formula & system & method & remark & result \\
\hline
an O vacancy near the interface of SiO2 on GaN(1-100) & 2.3 Å into the amorphous SiO2 from interface 1, at a site bonded to 2 Si & TASK & one site in one model; a metastable level in HSE06; the same calculation in HSE06 missed its lab check & Et − Ev (+2/+1), GaN 1.49 eV; Et − Ev (+1/0), GaN 0.95 eV \\
oxygen vacancy (V_O) in the vicinity of the Al₂SiO₅/GaN(0001) interface & 1.5 Å into the amorphous Al2SiO5 from interface 2, the N face, (000-1), of GaN against Al2SiO5, at a site bonded to 2 Al + 1 Si & DFT-HSE06 & one site in one model; one charge is only metastable; the defect moves or rebonds away from this site; its rebonding leaves an atom further out short of a bond; a lower structure may be missing; this method missed its lab check & Et − Ev (+2/+1), GaN 4.49 eV; depth of the (+2/+1) level below the GaN conduction band minimum -1.28 eV; ε(+2/+1) − E_VBM, a-Al₂SiO₅ 5.41 eV; (+2/+1) charge transition level below the CBM of amorphous Al₂SiO₅ 0.30 eV; Et − Ev (+2/0), GaN 3.28 eV; depth of the (+2/0) level below the GaN conduction band minimum -0.07 eV \\
a Ga vacancy with added 2 H near the interface of Al2O3 on GaN(0001) & 0.8 Å into the GaN from interface 1, the Ga face, (0001), of GaN against Al2O3 & TASK & one site in one model; one charge is only metastable; a broken-symmetry spin state; the same calculation in HSE06 missed its lab check & Et − Ev (+1/0), GaN -0.43 eV \\
nitrogen vacancy with an added hydrogen atom near the interface of Si₃N₄ deposited on the polar faces of GaN & 3.9 Å into the GaN from interface 1, the Ga face, (0001), of GaN against Si3N4 & DFT-HSE06 & one site in one model; the passivant doesn't stay bonded at the defect; this method missed its lab check & Et − Ev (+2/0), GaN 2.07 eV \\
oxygen vacancy (V_O) in the vicinity of the HfO₂/GaN(0001) interface & 3.5 Å into the amorphous HfO2 from interface 2, the N face, (000-1), of GaN against HfO2, at a site bonded to 4 Hf & HISS & one site in one model; one charge is only metastable; the glass itself may hold the carrier; includes a wider rearrangement of the stack; a nearby site is lower; a lower state of another sort isn't counted; not converged with the cell's size; a lower structure may be missing; the same calculation in HSE06 missed its lab check & Et − Ev (+2/0), GaN 4.60 eV \\
N vacancy complexed with F near the interface of coherently strained Al₀.₂₅Ga₀.₇₅N on GaN(0001) & 1.0 Å into the Al0.25Ga0.75N from interface 1, the Ga face, (0001), of GaN against Al0.25Ga0.75N & TASK & one site in one model; a metastable level in HSE06; the same calculation in HSE06 missed its lab check & Et − Ev (+2/+1), GaN 2.79 eV; Et − Ev (+1/0), GaN 2.23 eV \\